Task: estimate the DFT (PBEsol) result for a (1 1 0)-oriented surface of alpha-cerium dicarbide (7.9-Å-thick slab).
Answer: E_surf 0.8 J m⁻²

Task: estimate the DFT (PBEsol) result for a (10-10)-oriented surface of hexagonal Al3Ca3IrSi2 in P-62m, No. 189 (17.8-Å-thick slab).
Answer: E_surf 1.1 J m⁻²

Task: estimate the PET-OMAD-S (machine-learned potential) result for orthorhombic ordered LaZnSi0.25Ge0.75 in Imm2, No. 44.
Answer: formation energy -0.7 eV per atom

Task: estimate the HISS result for monoclinic ordered LaFeSi0.75Ge1.25 in Cm, No. 8.
Answer: calculated Eg 0.0 eV

Task: estimate the hybrid DFT (HSE06) result for a substitutional S impurity at the P site (next to 2 Al and 2 In) in monoclinic Al2In4N3P3 in Cm, No. 8 (1 out of 9).
Answer: average DOS within approximately ±0.4 eV of the Fermi level 0.059 states/eV per atom

Task: estimate the hybrid DFT (HSE06) result for a neutral native O interstitial in cubic HfO3Ra in Pm-3m, No. 221 (35-atom host supercell, chemical potentials taken from the elemental phases) (remark: doubtful: it includes the strain energy of another functional's geometry).
Answer: formation energy 4.4 eV

Q: What does DFT (r2SCAN) give for a substitutional As impurity at the O site in rhombohedral Ba2LaO6Ru in R-3, No. 148 (1 out of 18) (remark: not the ground state)?
A: The substitution energy E_sub is 5.3 eV.

Q: What does vdW-DF-cx give for monoclinic ordered Hf0.75Zr0.25Se1.5Te0.5 in Cm, No. 8 (remark: doubtful: it includes the strain energy of another functional's geometry)?
A: The formation energy is -1.3 eV per atom.

Task: estimate the DFT (PBEsol) result for a (0 0 1)-oriented surface of monoclinic NaRbS2Zn in C2/c, No. 15 (10.6-Å-thick slab).
Answer: E_surf 0.3 J m⁻²

Task: estimate the DFT (r2SCAN) result for tetragonal Al2La5Sn in I4/mcm, No. 140.
Answer: unit-cell parameter a 8.669 Å and c-axis length 13.48 Å

Task: estimate the DFT (r2SCAN) result for a neutral Si-on-Sn antisite (site 5 of 5) in Sn5Ge3Si4 in Pm (24-atom cell).
Answer: avg. 1NN radial relaxation around the defect (+ outward, − inward) -0.152 Å and largest atomic shift in the host crystal 0.183 Å

Task: estimate the DFT (PBEsol) result for the (100) surface of Rh2CoSb in I4/mmm (7.9 Å film).
Answer: average DOS within approximately ±0.2 eV of the Fermi level 1.260 states/eV per atom, spin polarization around the Fermi energy -43.57 % and maximum local spin moment 1.754 Bohr magnetons